Crystal & Symmetry & Method & Result \\
\hline
hexagonal Mg-Rh-Sn compound MgRhSn & P-62m, no. 189 & r2SCAN & interband ε2 (0.5 eV) 68; interband ε2 (0.75 eV) 51; interband ε2 (1 eV) 27; interband ε2 (1.25 eV) 22; interband ε2 (1.5 eV) 17; interband ε2 (2 eV) 14 \\
monoclinic bis(methylammonium) hexafluorosilicate & C2/c, no. 15 & r2SCAN+rVV10 & hole mass (along b) 37 m_e; hole mass (at 17° from [10−1]) 40 m_e \\